Calculated properties

At the r²SCAN+rVV10 level, Rb2NaTlCl4 (P2/m) shows a minimum sodium–chlorine bond distance d_min of 2.92 angstrom, a minimum thallium–chlorine bond distance d_min of 3.13 angstrom and a minimum rubidium–chlorine bond distance d_min of 3.16 angstrom.
According to r²SCAN+U shifted to the HSE06 gap, Ba2FeNbO6 (No. 164) has a lowest photon energy with direct absorption coefficient α_dir ≥ 1 μm⁻¹ of 3.40 eV, a calculated energy difference ΔE (absorption onset minus band gap) of 0.40 eV, a lowest photon energy with direct absorption coefficient α_dir ≥ 10 μm⁻¹ of 3.94 eV, a direct-transition absorption coefficient α(589 nm) of 0.00 per μm and a limiting efficiency of a 0.5-micrometre-thick solar cell based on the direct absorption spectrum of 1.8 %.